{"formula": "interstitial H near the interface of amorphous SiO2 on β-Ga2O3(-201)", "case": "5.2 Å into the β-Ga2O3 from interface 2, bonded to 1 O at charge +1, bonded to 2 Ga at charge -1", "xc": "HISS", "remark": "one site in one model; one charge is only metastable; the H stays a proton, with its electrons on the stack's own atoms; its depth differs with its charge; the same calculation in HSE06 missed its lab check", "transition level above valence band of β-Ga2O3 (+1/0) [eV]": 5.61}
{"formula": "C on O's site with added H near the interface of amorphous Al2O3 on β-Ga2O3(-201)", "case": "0.8 Å into the β-Ga2O3 from interface 1", "xc": "TASK", "remark": "one site in one model; the passivant doesn't stay bonded at the defect; includes a wider rearrangement of the stack; an unsure charge correction; the same calculation in HSE06 missed its lab check", "transition level above valence band of β-Ga2O3 (+5/+1) [eV]": 2.01}